According to r²SCAN, for the best-conducting or the mean polarisation, Zr5MgN6 (space group C2/m) (wavelength: 633, thickness: 10) has a ħω_p of the lowest plasmon (most conductive polarisation or polarisation average) of 2.73 eV.